Task: estimate the MACE-MPA-0 (machine-learned potential) result for HAlSeO<sub>5</sub> in C2/c (remark: without LO-TO splitting).
Answer: highest zone-center phonon frequency 3593 cm-1

Task: estimate the PBEsol result for brannerite-type CdV<sub>2</sub>O<sub>6</sub> in C2/m (remark: without LO-TO splitting).
Answer: highest zone-center phonon frequency 886 cm-1

Task: estimate the PBEsol result for Mo<sub>3</sub>Co<sub>3</sub>Ag<sub>2</sub> in Pmm2 (remark: without LO-TO splitting).
Answer: highest zone-center phonon frequency 263 cm-1

Task: estimate the vdW-DF2 result for YNi<sub>3</sub>B<sub>2</sub> in P6/mmm (remark: without LO-TO splitting).
Answer: highest zone-center phonon frequency 485 cm-1

Task: estimate the MACE-MPA-0 (machine-learned potential) result for MnRhAgSn in F-43m (remark: without LO-TO splitting).
Answer: highest zone-center phonon frequency 165 cm-1

Task: estimate the PBEsol result for Ta3Cr4 in I4/mmm (remark: without LO-TO splitting).
Answer: highest zone-center phonon frequency 340 cm-1

Q: What does PBEsol give for Ta<sub>4</sub>CoNi<sub>3</sub>Si<sub>4</sub> in Pmm2 (remark: without LO-TO splitting)?
A: The highest zone-center phonon frequency is 374 cm-1.

Q: What does PBEsol give for RuIr<sub>2</sub>Si<sub>2</sub> in P-3m1 (remark: without LO-TO splitting)?
A: The highest zone-center phonon frequency is 385 cm-1.

Q: What does PBEsol give for TiAl<sub>7</sub> in Fm-3m (remark: without LO-TO splitting)?
A: The highest zone-center phonon frequency is 341 cm-1.

Q: What does MACE-MPA-0 (machine-learned potential) give for Ta<sub>6</sub>FeBi<sub>2</sub> in P-62m (remark: without LO-TO splitting)?
A: The highest zone-center phonon frequency is 172 cm-1.

Task: estimate the MACE-MPA-0 (machine-learned potential) result for Nb2CoTa5 in Imm2 (remark: without LO-TO splitting).
Answer: highest zone-center phonon frequency 201 cm-1

Q: What does SevenNet-0+D3(BJ) (machine-learned potential) give for BeZn<sub>2</sub>SeTe<sub>2</sub> in Imm2 (remark: without LO-TO splitting)?
A: The highest zone-center phonon frequency is 437 cm-1.

Task: estimate the PET-MAD-S 1.6 (machine-learned potential) result for In<sub>8</sub>Al<sub>2</sub>N<sub>8</sub>BiSb in Pm (remark: without LO-TO splitting).
Answer: highest zone-center phonon frequency 752 cm-1

Task: estimate the r2SCAN+D3(BJ) result for PbZnTe2 in R3m (+1% biaxial strain in the (0001) plane) (remark: without LO-TO splitting).
Answer: highest zone-center phonon frequency 206 cm-1

Q: What does PBEsol give for Zr<sub>4</sub>TiC<sub>2</sub>Se in P-6m2 (remark: without LO-TO splitting)?
A: The highest zone-center phonon frequency is 564 cm-1.

Task: estimate the PBEsol result for Pb2GeO4 in Pnma (remark: without LO-TO splitting).
Answer: highest zone-center phonon frequency 748 cm-1

Q: What does PET-OMat-S (machine-learned potential) give for TiV3Cr8 in P-4m2 (remark: without LO-TO splitting)?
A: The highest zone-center phonon frequency is 454 cm-1.

Task: estimate the MACE-MPA-0 (machine-learned potential) result for Ba<sub>2</sub>Au<sub>5</sub>Sb<sub>2</sub>P in P-4m2 (remark: without LO-TO splitting).
Answer: highest zone-center phonon frequency 157 cm-1

Task: estimate the PET-MAD-S 1.6 (machine-learned potential) result for K2LiP in Cmcm (remark: without LO-TO splitting).
Answer: highest zone-center phonon frequency 525 cm-1

Q: What does LDA give for YLiO2 in P63/mmc (remark: without LO-TO splitting)?
A: The highest zone-center phonon frequency is 912 cm-1.

Q: What does PET-MAD-S 1.6 (machine-learned potential) give for RhZn<sub>2</sub>Ga in P2<sub>1</sub>/m (remark: without LO-TO splitting)?
A: The highest zone-center phonon frequency is 253 cm-1.

Task: estimate the PET-OMat-S+D3(BJ) (machine-learned potential) result for C<sub>22</sub>H<sub>12</sub>Te<sub>4</sub> in P-1 (remark: without LO-TO splitting).
Answer: highest zone-center phonon frequency 3124 cm-1

Task: estimate the GFN1-xTB (tight binding) result for HfSi<sub>5</sub>N<sub>8</sub> in F-43m (remark: without LO-TO splitting).
Answer: highest zone-center phonon frequency 889 cm-1

Q: What does PET-OMat-S (machine-learned potential) give for GaNbO<sub>4</sub> in Pnc2 (remark: without LO-TO splitting)?
A: The highest zone-center phonon frequency is 809 cm-1.

Task: estimate the SevenNet-l3i5 (machine-learned potential) result for Sc<sub>2</sub>MnAlO<sub>6</sub> in R3 (remark: without LO-TO splitting).
Answer: highest zone-center phonon frequency 626 cm-1

Q: What does rev-vdW-DF2 give for Sr2SOCl2 in C2 (remark: without LO-TO splitting)?
A: The highest zone-center phonon frequency is 691 cm-1.

Q: What does PET-OMat-S+D3(BJ) (machine-learned potential) give for Ga6AlAs6Sb in R3m (remark: without LO-TO splitting)?
A: The highest zone-center phonon frequency is 369 cm-1.

Q: What does PET-OMat-S (machine-learned potential) give for Au3In4Sn in P4mm (remark: without LO-TO splitting)?
A: The highest zone-center phonon frequency is 122 cm-1.

Task: estimate the r2SCAN+D3(BJ) result for C<sub>4</sub>H<sub>4</sub>N<sub>8</sub>O<sub>2</sub> in P2<sub>1</sub>/c (at 3 GPa) (remark: without LO-TO splitting).
Answer: highest zone-center phonon frequency 3367 cm-1

Q: What does SevenNet-0 (machine-learned potential) give for Mn14FeGa in Amm2 (remark: without LO-TO splitting)?
A: The highest zone-center phonon frequency is 310 cm-1.

Q: What does PET-OMat-S (machine-learned potential) give for ZnNi3S4 in P-43m (remark: without LO-TO splitting)?
A: The highest zone-center phonon frequency is 327 cm-1.

Q: What does MACE-MPA-0 (machine-learned potential) give for HfNb5CrN7 in I4mm (remark: without LO-TO splitting)?
A: The highest zone-center phonon frequency is 527 cm-1.